Task: estimate the ωB97M-V//r2SCAN+rVV10 result for the reaction Si3H8(g) + H* → Si2H5* + SiH4(g) (exchange with a surface group; the molecule's Si atom gives one of its own H atoms to the leaving group, and takes the surface's) at a surface Ge atom on hydrogen-covered germanium (110) surface (1.36 nm² supercell) (remark: not checked against measurements).
Answer: surface reaction barrier from the adsorbed reactant, E$_{act}$ 1.70 eV, ΔE‡ measured from the infinitely separated reactants 1.27 eV, reverse barrier from the adsorbed products 2.03 eV and energetic span δE, max(E$_{j}$ − E$_{i}$) with state j after state i, desorption included 1.70 eV

Task: estimate the CCSD(T)//PBE0-D3(BJ) result for the gas-phase reaction ZrEt4 + H2S → ZrEt3(SH) + C2H6 (remark: not checked against measurements; the barrier from the reactants' complex may be much higher).
Answer: enthalpy of activation, ΔH‡, at T = 298 K for a single step, with separated reactants as the zero of enthalpy 0.8 kJ mol⁻¹

Task: estimate the r2SCAN+rVV10 result for one Mn atom on free-standing monolayer h-BN with a four-atom hole (one B and its three neighbours) (where it lands, in a periodic sheet of 68 atoms).
Answer: highest occupied eigenvalue aligned to the electrostatic vacuum potential on the atom's side -3.38 eV and absolute LUMO level on the vacuum scale, atom side -2.41 eV

Q: What does r²SCAN give for a free-standing 0.78 nm thick (110) film of Mo3Si (Pm-3n) (9 atomic layers, both faces Si-terminated) (remark: not checked against measurements)?
A: The excess energy with respect to bulk at 0 K with diamond-cubic silicon as the reference for surplus atoms is 0.395 eV/atom and the surface energy per nominal area at 0 K (excess atoms referenced to diamond-cubic Si) is 1.68 J/m2.

Task: estimate the rev-vdW-DF2 with spin-orbit coupling result for a 3-layer stack of BN in Ab Bc Ca stacking (site letters run upward, cations lowercase and anions uppercase, doped between two symmetric gate electrodes, Fermi statistics at 300 K, nuclei fixed) (remark: not checked against measurements).
Answer: fraction of the 2DHG in layer 1 from the bottom at sheet density p$_{s}$ = 0.3×10¹³ cm⁻² 0.90, fraction of the 2DHG in layer 2 from the bottom at sheet density p$_{s}$ = 0.3×10¹³ cm⁻² 0.09 and fraction of the 2DHG in layer 3 from the bottom at sheet density p$_{s}$ = 0.3×10¹³ cm⁻² 0.01

Q: What does r²SCAN give for an In atom (with a share of the trapped electrons; neighbours O at 2.13, 2.15, 2.16 and 2.37 Å; nearest metal Zn at 2.78 Å; 2.76 Å from the defect) at an O vacancy holding one H (charge -1; as H on metal; the missing O was bonded to 2 In and 2 Zn; nearest metals In at 2.1 Å, Zn at 2.2 Å, Zn at 2.3 Å, In at 2.4 Å and In at 2.8 Å) in amorphous In-Ga-Zn oxide (In:Ga:Zn = 4:2:3) (remark: a learned potential made the glass; it may ionize in a larger cell; metals trap two of the electrons, and in HSE06 such forms are almost never as stable as charge +1)?
A: The increase in s-electron count within the atomic sphere relative to the same atom without the defect is 0.08.

Task: estimate the transition-state theory on rev-vdW-DF2//r2SCAN+rVV10 result for WOCl4 adsorbed on a full inhibitor layer of butanethiol (bound by BuSH → C4H9* + S* + ½ H2; 2.7 per nm²), less one molecule per cell, on bare W(110) (1.48 nm² cell) (remark: not checked against measurements; with estimated vibrations).
Answer: Arrhenius parameter E$_{a}$ of molecular desorption at 400 °C 3.43 eV, log10 of the rate coefficient for molecular desorption in s⁻¹ at 250 °C -15.4, log10 of the rate coefficient for molecular desorption in s⁻¹ at 400 °C -8.0 and log10 of the rate coefficient for molecular desorption in s⁻¹ at 550 °C -3.3

Q: What does RPBE on rescaled rev-vdW-DF2 geometries give for Cu(110) with one Cu atom 2.5 Å below the surface replaced by Sb (remark: the same calculation in rev-vdW-DF2 missed its lab check on pure metals)?
A: The E$_{subst}$ for Sb replacing Cu, with μ(Sb) = E(SbH$_{3}$, gas) − (3/2)E(H$_{2}$, gas) and μ(Cu) = E(solid Cu) per atom is -0.33 eV and the solute segregation energy (zero at the corresponding site 3.7 Å deep, negative where this site is more stable) is 0.06 eV.

Q: What does BEEF-vdW on rescaled rev-vdW-DF2 geometries give for the B_Si defect 5.1 Å beneath the Si/Ti-terminated (0001) surface of Ti$_{5}$Si$_{3}$ (remark: the same calculation in rev-vdW-DF2 missed its lab check on pure metals)?
A: The E$_{subst}$ for B replacing Si, with μ(B) = E(BH$_{3}$, gas) − (3/2)E(H$_{2}$, gas) and μ(Si) = E(solid Si) per atom is 0.32 eV.

Q: What does ωB97M-V//ωB97X-D3(BJ) give for gaseous IrF6 (name: iridium hexafluoride)?
A: The multiplicity of the electronic ground state is 4.

Task: estimate the HSE06-D3(BJ)//r2SCAN+rVV10 result for the reaction N-H* + MoCp2H2 → N-MoH(C5H5)2* + H2 (MoCp2H2 = bis(cyclopentadienyl)dihydridomolybdenum) at a full inhibitor layer of acetylacetone (enol) (bound by Hacac + NH2* → C5H7O2* + NH3; 3.4 per nm²) on a-Si$_{3}$N$_{4}$ with 4.3 NH$_{2}$/nm² and 4.3 NH/nm² (surface cell area 1.16 nm²) (remark: not checked against measurements; from a constrained structure, not a true saddle; its edge-sharing tetrahedra may be unusually reactive; its electronic state is in doubt; one patch of a glass that a learned potential made; the slab has a lower form).
Answer: transition-state level, with the zero of energy at the separated reactants 6.05 eV, E$_{TS}$ − E$_{IS}$, with the adsorbed state as initial state (IS) 6.75 eV and transition-state energy difference between the inhibited and uninhibited surfaces (inhibited − uninhibited, each at its best site) 4.23 eV

Task: estimate the HSE06 on r2SCAN geometries result for an O atom (bonded to 2 In and 1 Ga; 3.30 Å from the defect) at interstitial H (charge -1; as a hydroxyl; nearest metals Ga at 2.5 Å, Zn at 2.8 Å, In at 2.9 Å, Ga at 3.0 Å and Zn at 3.3 Å) in amorphous In-Ga-Zn oxide (In:Ga:Zn = 1:1:2) (remark: such values missed their lab check; a learned potential made the glass; metals trap two of the electrons, and in HSE06 such forms are almost never as stable as charge +1; includes a lasting rearrangement of the glass).
Answer: ¹⁷O quadrupolar coupling constant C_Q 5.76 MHz

Task: estimate the rev-vdW-DF2 result for Al(Me-amd)Cl$_{2}$ on RhAl(110), mixed Al/Rh termination (Me-amd: N,N'-dimethylacetamidinate) (remark: this method missed its lab check on binding energies).
Answer: Gibbs free energy change on adsorption (harmonic) at 200 °C and 10 Pa -0.17 eV, Gibbs free energy change on adsorption (harmonic) at 300 °C and 10 Pa 0.16 eV and Gibbs free energy change on adsorption (harmonic) at 400 °C and 10 Pa 0.49 eV

Q: What does harmonic transition-state theory on rev-vdW-DF2 give for the elementary step Ta(CH$_{3}$NCH$_{2}$)* → Ta* + CH$_{3}$NCH$_{2}$* on the Si-terminated TaSi$_{2}$(10$\bar{1}$2) slab (remark: this method missed its lab check on barriers)?
A: The log10 of the forward rate constant in s⁻¹ at 200 °C is -6.8, the log10 of the forward rate constant in s⁻¹ at 300 °C is -3.5, the log10 of the forward rate constant in s⁻¹ at 400 °C is -1.2 and the log10 of the site-normalized backward rate constant in s⁻¹ at unit coverages, 300 °C is 4.0.

Q: What does optB86b-vdW on r2SCAN geometries give for Mn migration by the vacancy mechanism in Mo2N (I41/amd) (on Mo's site, paired with a vacancy of Mo, rich limits set by the pure elements or spontaneous vacancies, ignoring other compounds) (remark: the same calculation in r2SCAN missed its lab check; the host's order may not be its lowest; the perfect host can distort, which makes this less sure; may not be converged with the cell's size; a lower path may be missing; diffusion in real samples may be far faster)?
A: The Q with thermal equilibrium vacancies (Mo-rich limit) is 2.93 eV and the Q with thermal equilibrium vacancies (N-rich limit) is 2.67 eV.

Q: What does PBEsol give for cubic Li$_{2}$PdGa (F$\bar{4}$3m, No. 216) (structure optimized with r2SCAN)?
A: The mean Fermi velocity v$_{F}$ is 9.22 ×10⁵ m/s.